DFT (r2SCAN) gives TaCo4Al5 in P4/mmm, no. 123 (+0.5% biaxial strain parallel to (001)) a density of states within about 0.2 eV of the Fermi level of 0.418 states/eV per atom, an energy relative to the unstrained cell of 0.694 meV/atom and a mean in-plane stress, positive in tension of 1.718 GPa.